the reaction SiH3Cl* → SiH2Cl* + H* on Ni-terminated δ-Ni2Si(100) (axes b < a < c) precovered with 5.7 CO per nm² (1.05 nm² cell) was studied in r²SCAN+rVV10//rev-vdW-DF2 (remark: the same calculation in rev-vdW-DF2 missed its lab check on clean surfaces' barriers; the layer rearranges into a higher form than its reference, and a lower one may exist; it may split as it lands), where its reaction barrier measured from the adsorbed reactant equals 0.03 eV. Within rev-vdW-DF2, the decomposition of surface-bound WCl3 to surface-bound WCl2 and chlorine adatom on W(110) (remark: this method missed its lab check; the saddle is mainly another motion than the bond's breaking) is found to have a reaction barrier measured from the adsorbed reactant of 0.41 eV. the dissociation of adsorbed HCOOH into adsorbed CHOH and O on Ir(211) with 1.6 preadsorbed Cp ligands per nm² (supercell area of 1.82 nm²) was studied in r²SCAN+rVV10//rev-vdW-DF2 (remark: the same calculation in rev-vdW-DF2 missed its lab check on clean surfaces' barriers), where its reaction barrier measured from the adsorbed reactant equals 0.70 eV and its E_TS − E(separately adsorbed products) equals 1.39 eV. the reaction N2H4* → 2 NH2* on Ru(10-15) precovered with 1.2 dmpd per nm² (1.69 nm² cell, dmpd: 2,4-dimethylpentadienyl) was studied in rev-vdW-DF2 (remark: this method missed its lab check on clean surfaces' barriers), where its reaction barrier measured from the adsorbed reactant equals 0.40 eV and its E_TS − E(separately adsorbed products) equals 2.82 eV. the decomposition of surface-bound CHOH to surface-bound HCO and hydrogen adatom on Rh(100) was studied in optB88-vdW//rev-vdW-DF2 (remark: the same calculation in rev-vdW-DF2 missed its lab check; further bonds break past the saddle), where its reaction barrier measured from the adsorbed reactant equals 0.56 eV. the reaction AlI3* → AlI2* + I* on Al/Sc-terminated Al3Sc(111) precovered with 7.7 Br per nm² (1.16 nm² cell) was studied in rev-vdW-DF2 (remark: this method missed its lab check on clean surfaces' barriers), where its reaction barrier measured from the adsorbed reactant equals 1.53 eV and its transition-state energy referenced to the vapour-phase reactant equals 0.85 eV. Within rev-vdW-DF2, the reaction AlH3(N(CH3)3)* → AlH3* + N(CH3)3* on Al/Co-terminated CoAl(110) precovered with 17.6 Co per nm² (supercell area of 0.91 nm²) (remark: this method missed its lab check on clean surfaces' barriers; an adsorbed state may be short-lived; it may split as it lands; the barrier may be far too high, as the path may not begin at the reactant's lowest pose; the path may rise further; only an estimate, as no saddle converged; further bonds break past the saddle) is found to have a reaction barrier measured from the adsorbed reactant of 3.32 eV. the reaction AlH(CH3)2* → Al(CH3)2* + H* on Al/Ni-terminated NiAl(110) with 2.4 dmap (1-dimethylamino-2-propoxide) per nm² preadsorbed (1.64 nm² cell, dmap: 1-dimethylamino-2-propoxide) was studied in RPBE//rev-vdW-DF2 (remark: the layer rearranges into a higher form than its reference, and a lower one may exist; an adsorbed state may be short-lived; the layer has a lower arrangement that the search missed; only an estimate, as no saddle converged), where its reaction barrier measured from the adsorbed reactant equals 0.05 eV. Within RPBE//rev-vdW-DF2, the surface reaction MoOCl3_ads → MoCl3_ads + O_ads on Mo(110) with 14.3 × 10¹⁴ cm⁻² of preadsorbed Al (supercell area of 1.12 nm²) (remark: it may split as it lands; further bonds break past the saddle) is found to have a reaction barrier measured from the adsorbed reactant of 0.38 eV. the reaction SiH3Cl* → SiH3* + Cl* on Si-terminated CoSi2(111) precovered with 4.0 (Cp) per nm² (1.49 nm² cell) was studied in r²SCAN+rVV10//rev-vdW-DF2 (remark: the same calculation in rev-vdW-DF2 missed its lab check on clean surfaces' barriers; the layer has a lower arrangement that the search missed; a structure isn't fully relaxed; a lower path, on which other bonds change too, may exist; the barrier may be too low, as DFT didn't follow the whole path), where its reaction barrier measured from the adsorbed reactant equals 1.57 eV and its transition-state energy referenced to the vapour-phase reactant equals 1.15 eV. cyclo[CH2CH2CH2CH2CH2CH2]_ads → cyclo[CH2CH2CH2CH2CH2CH]_ads + H_ads at the Si/Ti-terminated Ti5Si3(0001) surface was studied in rev-vdW-DF2 (remark: this method missed its lab check; the program warned about an electronic state), where its reaction barrier measured from the adsorbed reactant equals 0.44 eV and its transition-state energy referenced to the vapour-phase reactant equals -0.26 eV. the reaction Al(CH3CH(CH2)CH3)3* → Al(CH3CH(CH2)CH3)2* + CH3CH(CH2)CH3* on Al-terminated RuAl(100) precovered with 2.5 (Cp) per nm² (supercell area of 1.61 nm²) was studied in r²SCAN+rVV10//rev-vdW-DF2 (remark: the same calculation in rev-vdW-DF2 missed its lab check on clean surfaces' barriers), where its reaction barrier measured from the adsorbed reactant equals 0.91 eV and its transition-state energy referenced to the vapour-phase reactant equals -0.10 eV. Within RPBE//rev-vdW-DF2, the reaction Al(C2H5)(dmap)* → Al(dmap)* + C2H5* on Al/Cu-terminated θ-CuAl2(101) (dmap: 1-dimethylamino-2-propoxide) is found to have a reaction barrier measured from the adsorbed reactant of 1.11 eV. the reaction Ta(NH3)Cp(CO)* → Ta(NH2)Cp(CO)* + H* on N-terminated ε-TaN(10-11) was studied in optB88-vdW//rev-vdW-DF2 (remark: the same calculation in rev-vdW-DF2 missed its lab check; the barrier may be too low, as DFT didn't follow the whole path), where its reaction barrier measured from the adsorbed reactant equals 1.01 eV. Within r²SCAN+rVV10//rev-vdW-DF2, the decomposition of surface-bound Al(CH3)3F to surface-bound Al(CH3)3 and fluorine adatom on Pt(111) (remark: the same calculation in rev-vdW-DF2 missed its lab check; a bond is so stretched that an adsorbate may be little more than its pieces; the top lies below the separated reactants or products) is found to have a reaction barrier measured from the adsorbed reactant of 1.78 eV. Within rev-vdW-DF2, SiHCl3(ads) → SiHCl2(ads) + Cl(ads) on C54 TiSi2(111) (Si termination, CH3CH(CH3)O precoverage 4.4 nm⁻²) (supercell area of 1.36 nm²) (remark: this method missed its lab check on clean surfaces' barriers; the surface itself rearranges; the layer rearranges into a lower form than its reference; the layer has a lower arrangement that the search missed; counts from the reactant's rearranged layer; the search may have missed a lower arrangement of the layer; the barrier may be too low, as DFT didn't follow the whole path; a lower path may have been missed) is found to have a reaction barrier measured from the adsorbed reactant of 1.72 eV. Within rev-vdW-DF2, the reaction CH3CC* → CH2CC* + H* on Si-terminated Mo5Si3(110) (remark: this method missed its lab check; the barrier may be too low, as DFT didn't follow the whole path) is found to have a reaction barrier measured from the adsorbed reactant of 1.41 eV. Within optB88-vdW//rev-vdW-DF2, AlH(CH3)2* → Al(CH3)2* + H* on Al-terminated Al3Ta(110) with 17.2 Al/nm² preadsorbed (supercell area of 1.4 nm²) (remark: the same calculation in rev-vdW-DF2 missed its lab check on clean surfaces' barriers) is found to have a reaction barrier measured from the adsorbed reactant of 0.46 eV, an E_TS − E(separately adsorbed products) of 0.30 eV, a transition-state energy referenced to the vapour-phase reactant of -0.75 eV and a ΔΔE_TS (covered − clean, each vs. gas phase) of 0.45 eV. the reaction RhCl3* → RhCl2* + Cl* on Si-terminated MnP-type RhSi(011) (axes b < a < c) precovered with 7.6 Cl per nm² (1.58 nm² cell) was studied in rev-vdW-DF2 (remark: this method missed its lab check on clean surfaces' barriers; the layer rearranges into a higher form than its reference, and a lower one may exist; an adsorbed state may be short-lived), where its reaction barrier measured from the adsorbed reactant equals 0.20 eV. Within rev-vdW-DF2, SiH3CH3(ads) → SiH2CH3(ads) + H(ads) on iPr-dad-precovered (0.6 nm⁻²) Ni/Si-terminated NiSi(111) (1.54 nm² cell, iPr-dad: 1,4-diisopropyl-1,4-diazabutadiene) (remark: this method missed its lab check on clean surfaces' barriers; an adsorbed state may be short-lived; the saddle is mainly another motion than the bond's breaking) is found to have a reaction barrier measured from the adsorbed reactant of 0.22 eV. the reaction HI* → H* + I* on Si-terminated tetragonal WSi2(112) precovered with 4.8 Cl per nm² (1.24 nm² cell) was studied in r²SCAN+rVV10//rev-vdW-DF2 (remark: the same calculation in rev-vdW-DF2 missed its lab check on clean surfaces' barriers), where its reaction barrier measured from the adsorbed reactant equals 0.38 eV and its ΔΔE_TS (covered − clean, each vs. gas phase) equals 0.58 eV. Within rev-vdW-DF2, the elementary step SiH3N(CH3)2* → SiH2N(CH3)2* + H* on NiSi2(111) (Si termination) with PF3 pre-adsorbed at 1.7 per nm² (supercell area of 1.15 nm²) (remark: this method missed its lab check on clean surfaces' barriers; an adsorbed state may be short-lived; the barrier may be too high, as the path starts above the reactants' lowest state; the saddle has no imaginary mode on a rigid slab) is found to have a reaction barrier measured from the adsorbed reactant of 0.55 eV. Within RPBE//rev-vdW-DF2, SiH3N(CH3)2* → SiH2N(CH3)2* + H* on Si-terminated Mo3Si(110) with 8.9 Si/nm² preadsorbed (supercell area of 1.35 nm²) (remark: the reactant is unbound in this method, so this means little) is found to have a reaction barrier measured from the adsorbed reactant of 0.34 eV. Within rev-vdW-DF2, the reaction SiH3Cl* → SiH2Cl* + H* on Ru/Si-terminated CsCl-type RuSi(110) precovered with 2.1 tmm per nm² (0.97 nm² cell, tmm: trimethylenemethane) (remark: this method missed its lab check on clean surfaces' barriers; it may split as it lands) is found to have a reaction barrier measured from the adsorbed reactant of 0.30 eV. the elementary step Al(CH3O)Cl* → Al(CH3O)* + Cl* on D0₂₃-type ZrAl3(110) with Al termination was studied in r²SCAN+rVV10//rev-vdW-DF2 (remark: the same calculation in rev-vdW-DF2 missed its lab check), where its reaction barrier measured from the adsorbed reactant equals 0.79 eV. Hf(NH3)Br4(ads) → Hf(NH2)Br4(ads) + H(ads) on HfN(100) with mixed Hf/N termination was studied in r²SCAN+rVV10//rev-vdW-DF2 (remark: the same calculation in rev-vdW-DF2 missed its lab check; a much lower path may exist), where its reaction barrier measured from the adsorbed reactant equals 1.76 eV. Within rev-vdW-DF2, the reaction Al(CH3)Cl2* → AlCl2* + CH3* on Al-terminated Ni2Al3(10-11) (remark: this method missed its lab check) is found to have a reaction barrier measured from the adsorbed reactant of 0.65 eV and a transition-state energy referenced to the vapour-phase reactant of -1.71 eV.